First-principles data

r2SCAN+rVV10 with HSE06 band edges gives Se incorporated on the P sublattice in NaP15 in #2 (2i Wyckoff site with reduced coordinates (0.11, 0.91, 0.35)) a transition level ε(1+/0) measured from the VBM of 1.48 eV, a transition level ε(1+/0) measured down from the CBM of 0.56 eV, a transition level ε(0/1−) measured from the VBM of 1.79 eV and a transition level ε(0/1−) measured down from the CBM of 0.25 eV.
HSE06 hybrid DFT predicts that F incorporated on the O sublattice in Zn2SiO4 phase II has a transition level ε(1+/0) measured from the VBM of 4.67 eV and a transition level ε(1+/0) measured down from the CBM of 0.06 eV.
DD-RSH-CAM gives Mg on Ga's site in α-GaPO4 in P3121 (remark: further charges may be stable) a transition level ε(0/1−) measured from the VBM of 3.11 eV and a transition level ε(0/1−) measured down from the CBM of 6.42 eV.
r2SCAN+rVV10 with HSE06 band edges predicts that antisite Cu on the Hg sublattice in stannite SnHgCu2Te4 has a transition level ε(0/1−) measured from the VBM of 0.03 eV and a transition level ε(0/1−) measured down from the CBM of 0.36 eV.
DD-RSH-CAM gives Mg on In's site in wolframite-type InVO4 in P2/c a transition level ε(1+/0) measured from the VBM of 1.09 eV, a transition level ε(1+/0) measured down from the CBM of 2.78 eV, a transition level ε(0/1−) measured from the VBM of 1.48 eV and a transition level ε(0/1−) measured down from the CBM of 2.39 eV.
HSE06 hybrid DFT predicts that a Cu vacancy defect in Ga2Cu2Se3S in #5 has a transition level ε(0/1−) measured from the VBM of 0.05 eV and a transition level ε(0/1−) measured down from the CBM of 1.49 eV.
r2SCAN with HSE06 band edges predicts that Ca incorporated on the Na sublattice in MgNa6S4 in #186 (Wyckoff 6c, x = 0.47, y = 0.53, z = 0.33) has a transition level ε(1+/0) measured from the VBM of 3.49 eV and a transition level ε(1+/0) measured down from the CBM of 0.07 eV.
HSE06 hybrid DFT gives Al incorporated on the Zn sublattice in BeZn4S5 in #119 (atomic position 4e: 0, 0, 0.2) (remark: further charges may be stable) a transition level ε(1+/1−) measured from the VBM of 3.68 eV and a transition level ε(1+/1−) measured down from the CBM of 0.08 eV.